{"formula": "intermetallic PdAg2Au", "sg": "F-43m, #216", "xc": "r2SCAN", "Pd-4d N(EF) per eV per Pd atom": 0.27, "Ag-4d N(EF) per eV per Ag atom": 0.041, "Au-5d N(EF) per eV per Au atom": 0.062}
{"formula": "intermetallic BaNiGa", "sg": "C2/m, #12", "xc": "r2SCAN+rVV10", "Ni quadrupolar coupling magnitude [MHz]": 18.5, "highest Ni NQR frequency [MHz]": 10.1, "principal component of the electric field gradient at the gallium site [×10²¹ V/m²]": 5.63, "EFG asymmetry parameter η at the Ga site": 0.29, "Ga quadrupolar coupling magnitude [MHz]": 23.3, "highest Ga NQR frequency [MHz]": 11.8}
{"formula": "Sr2CuNpO6", "sg": "C2/m", "xc": "r2SCAN", "electron DOS effective mass [m_e]": 7.3, "Nc at room temperature [cm^-3]": 4.9e+20, "energy of the next same-spin conduction band above the lowest conduction band [eV]": 0.68, "effective mass (holes) [m_e]": 2.3, "hole DOS effective mass [m_e]": 3.4, "Nv at room temperature [cm^-3]": 1.6e+20}
{"formula": "BaV4O9", "sg": "P2/c", "xc": "r2SCAN+U", "elastic tensor component C46 [GPa]": -25.2}
{"formula": "intermetallic LaY2Ru", "sg": "Cmcm, #63", "case": "99Ru Mössbauer resonance", "xc": "r2SCAN", "isomeric shift of ruthenium referred to Ru metal [mm/s]": 0.16, "Ru Mössbauer quadrupole coupling constant e²qQ [mm/s]": -0.82, "principal component of the electric field gradient at the ruthenium site [×10²¹ V/m²]": -10.6, "EFG asymmetry parameter η at the Ru site": 0.27}
{"formula": "intermetallic Pr2Co2Al", "sg": "Immm, #71", "xc": "r2SCAN", "principal component of the electric field gradient at the cobalt site [×10²¹ V/m²]": -3.25, "EFG asymmetry parameter η at the Co site": 0.61, "Co quadrupolar coupling magnitude [MHz]": 33.0, "highest Co NQR frequency [MHz]": 6.80, "principal component of the electric field gradient at the aluminum site [×10²¹ V/m²]": 2.01, "EFG asymmetry parameter η at the Al site": 0.63}
{"formula": "barium manganese selenide BaMnSe3", "sg": "P2_1/m, #11", "xc": "r2SCAN+rVV10", "electronic DOS at the Fermi energy [per eV per atom]": 0.30}
{"formula": "barium zinc zirconium nitride BaZnZr2N4", "sg": "Cmcm, #63", "xc": "r2SCAN", "Zn quadrupolar coupling magnitude [MHz]": 12.8, "highest Zn NQR frequency [MHz]": 3.42, "principal component of the electric field gradient at the zirconium site [×10²¹ V/m²]": 3.77, "EFG asymmetry parameter η at the Zr site": 0.59, "Zr quadrupolar coupling magnitude [MHz]": 16.1, "highest Zr NQR frequency [MHz]": 4.55}
{"formula": "intermetallic Y4PdGa3", "sg": "Pmm2, #25", "xc": "r2SCAN", "heat of formation [eV per atom]": -0.8}
{"formula": "Gd3MoO7", "sg": "Pnma", "xc": "r2SCAN+U", "elastic tensor component C44 [GPa]": 57.6, "elastic tensor component C55 [GPa]": 59.7, "elastic tensor component C66 [GPa]": 99.9}
{"formula": "boron oxide-II", "xc": "GW (G0W0 from r2SCAN)", "theoretical smallest direct band-gap energy Eg,dir [eV]": 12.36, "QP weight at the VBM": 0.83, "QP weight at the CBM": 0.88}
{"formula": "lanthanum rhodium arsenide La2Rh3As", "sg": "R-3m, #166", "xc": "r2SCAN", "450 nm reflectance [%]": 48, "550 nm reflectance [%]": 53, "633 nm reflectance [%]": 57, "650 nm reflectance [%]": 58}